r2SCAN gives La4Pt2Au3 [#164] an energy of formation of -0.96 eV/atom. r2SCAN predicts that ZrCuAl [#189] has an energy of formation of -0.47 eV/atom. r2SCAN predicts that Na4Ag2BiAs [#38] has an energy of formation of -0.41 eV/atom. r2SCAN gives ordered Mg0.5Zn4.5Ag [#191] an energy of formation of 0.01 eV/atom. r2SCAN+rVV10 gives Zn2AuTe3 [#9] an energy of formation of -0.28 eV/atom. r2SCAN gives MgAg6 [R-3m] an energy of formation of -0.04 eV/atom. r2SCAN gives Hf2TiCu2Zn5 [#127] an energy of formation of -0.23 eV/atom. r2SCAN+rVV10 predicts that Tl3Pu2TiSe6 [#12] has an energy of formation of -1.25 eV/atom. r2SCAN predicts that CaLa4Co [#11] has an energy of formation of 0.04 eV/atom. r2SCAN+rVV10 gives Ho6FeBi2 [#189] an energy of formation of -0.52 eV/atom. r2SCAN+rVV10 gives KBiMgSe3 [P21/m] an energy of formation of -1.06 eV/atom. r2SCAN+rVV10 gives RbV5Te8 [C2/m] an energy of formation of -0.65 eV/atom. r2SCAN gives Na2CuZnF8 [#65] an energy of formation of -2.20 eV/atom. r2SCAN gives YTiIrO6 [#15] an energy of formation of -2.49 eV/atom. r2SCAN+rVV10 predicts that C14H14F6N2O6S2 [#2] has an energy of formation of -0.65 eV/atom. r2SCAN+rVV10 gives AgSn2Te3 [Immm] an energy of formation of -0.22 eV/atom. r2SCAN predicts that Rb2PbP4O12 [#82] has an energy of formation of -2.33 eV/atom. r2SCAN predicts that La2RhZn4Ga3 [#115] has an energy of formation of -0.55 eV/atom. r2SCAN+U gives V(PO4)F [#2] an energy of formation of -2.50 eV/atom. r2SCAN+rVV10 gives K2InSb [#57] an energy of formation of -0.51 eV/atom. r2SCAN+U predicts that NiVO4 [#63] has an energy of formation of -1.69 eV/atom. r2SCAN gives Sr3Al5 [P63/mmc] an energy of formation of -0.29 eV/atom. r2SCAN gives Ti4Ta2Ga3C3 [C2/c] an energy of formation of -0.80 eV/atom. r2SCAN+rVV10 gives PbUBr6 [#15] an energy of formation of -1.38 eV/atom.